An O atom (bonded to 1 In, 1 Ga and 1 Zn at 1.87 to 2.04 Å) in InGaZnO4 (amorphous, quench rate = 3 K/ps) (quenched sample no. 2, free of defects) was studied in r²SCAN with semicore states (remark: such values missed their lab check; a learned potential made the glass), where its ¹⁷O quadrupolar coupling constant C_Q equals 5.73 MHz.